Computed values

Ba2O6TeZn (Fm-3m), biaxially strained by +2% in the (001) plane; BLYP; electron effective mass: 0.20 electron masses
orthorhombic La2O5Ti, under uniaxial strain of -3% in the [100] direction; PBE; electron effective mass: 2.47 electron masses
Al2As4Ga3InP2 (P1), under uniaxial strain of +2% in the [100] direction; PBE; electron effective mass: 0.07 electron masses
ordered In0.8Al0.2P (R3m), under uniaxial strain of +1% in the [0001] direction; PBEsol; electron effective mass: 0.07 electron masses
ordered AlP0.8As0.2 (I-4); r²SCAN (remark: doubtful); electron effective mass: 0.32 electron masses
FISr (P6_3/mmc); GLLB-SC; electron effective mass: 0.47 electron masses
Ca2F6Pb (P-3m1); PBEsol; electron effective mass: 0.73 electron masses
zirconium dioxide (P4_2/nmc), at 2.5 GPa; PBEsol; electron effective mass: 0.74 electron masses